DFT results

SnCdRb2Se4 (I-42m) / r2SCAN+rVV10 / average Bader volume of Rb: 25.8 Å^3 / average Bader volume of Cd: 21.5 Å^3 / average Bader volume of Sn: 20.5 Å^3 / average Bader volume of Se: 36.4 Å^3